DFT results

Formula	Space group	System	Functional	Valence band maximum below the vacuum level [eV]	lab value
2H-tungsten diselenide	-	(0001) surface, outermost layer Se, subsurface W, from the bulk band edges	DFT-HSE06	5.2	ionisation energy 5.3 eV ((0001) face, photoemission)
Ta₂La₂SrN₆	I4/mmm	(001) surface, outermost layer N, subsurface La, from the bulk band edges	DFT-HSE06	3.4	-
scheelite-type hafnium silicate	-	(101) surface, outermost layer HfO, subsurface O, from the bulk band edges	DFT-r2SCAN	6.6	-
IrCa₃O₆	R3̄	(112̄0) surface, outermost layer half a plane of O, subsurface 2 Ca, 2 O and Ca, from the bulk band edges	DFT-r2SCAN	4.5	-
MoSrAsO₆	P312	(21̄1̄2) surface, outermost layer O, subsurface O, O and SrMoAs, from the bulk band edges	DFT-HSE06	5.9	-
SnSrF₆	Fm3̄m	(100) surface, outermost layer F, subsurface SrSnF₄, from the bulk band edges	DFT-r2SCAN	10.2	-
BaVO₆As	P2₁/c	(001) surface, outermost layer O, subsurface BaV, from the bulk band edges	DFT-HSE06	8.3	-
RhThSb	F4̄3m	(110) surface, outermost layer RhThSb, subsurface RhThSb, from the bulk band edges	DFT-HSE06	3.9	-